{"compound": "α-gallium nitride", "system": "Ca_Ga-V_N associate, charge +1, spin 1/2, about Cs symmetry, nucleus: Ga with 4 N at 1.92 to 1.98 Å, 3.02 Å from the atom with the most spin, mean of 2 alike", "method": "DD-PBE0 on HSE06 geometries", "quadrupole coupling eQVzz/h of ⁶⁹Ga [MHz]": 12.3, "net spin on the atom (in its Voronoi cell) [electrons]": 0.004}